First-principles data

At the PBEsol level, Y2AcS4 [Cmcm, No. 63] shows a volume of 23.8 Å³ per atom.

At the r2SCAN level, a Ba2C20F3(001) slab [Pmmm, No. 47] shows a surface energy of 2.58 J/m².